First-principles data

r2SCAN gives KBi3O6 (space group R3) a clamped-ion permittivity ε∞ computed with the r2SCAN functional of 6.07.